| Compound | Symmetry | Case | Method | Remark | Result |
|---|---|---|---|---|---|
| As1 Bi1 F2 N2 | - | 2D slab | PBEsol | doubtful | lattice constant b 5.858 Å |
| monoclinic Ni2 Pd1 Pt1 Si4 | Pm | -0.8% biaxial strain in the (001) plane | PET-OMat-S (machine-learned potential) | - | energy relative to the unstrained cell 1.221 meV/atom; mean in-plane stress, positive in tension -1.828 GPa |
| trigonal Mg4 O8 Si1 Sn1 | P3m1 | +1.5% uniaxial strain along [0001] | HSE06@PBE | - | computed smallest direct gap 4.642 eV |
| tetragonal ordered W$_{0.75}$Mo$_{0.25}$O$_3$ | P4mm | at 16 GPa | LDA | - | computed band gap 0.21 eV |
| trigonal ordered CdSe$_{0.5}$Te$_{0.5}$ | P3m1 | - | LDA | - | energy of formation -0.43 eV/atom |
| CrMoC2 | P4/mmm | - | revPBE | - | volume 9.8 Å³/atom |
| RbAlF4 | P4/mmm | - | r2SCAN | - | energy relative to the P4/mbm structure 3.08 meV/atom |
| tetragonal Hf1 Mo1 N1 | I-4m2 | - | PBEsol | - | energy of formation -0.91 eV/atom |